First-principles data

| Compound | Symmetry | Method | Result |
|---|---|---|---|
| ZnPd2Mg8 | C2/m, #12 | r2SCAN meta-GGA | 4d orbital population per Pd atom (occupied states) 9.7; occupied Pd 4d band center relative to the Fermi level -3.31 eV; 3d orbital population per Zn atom (occupied states) 10; occupied Zn 3d band center relative to the Fermi level -7.46 eV |
| Fe6MnGe6 | Immm, #71 | r2SCAN meta-GGA | 3d orbital population per Mn atom (occupied states) 5.6; occupied Mn 3d band center relative to the Fermi level -3.40 eV; 3d orbital population per Fe atom (occupied states) 6.8; occupied Fe 3d band center relative to the Fermi level -2.92 eV; 4s orbital population per Ge atom (occupied states) 1.5; occupied Ge 4s band center relative to the Fermi level -9.38 eV |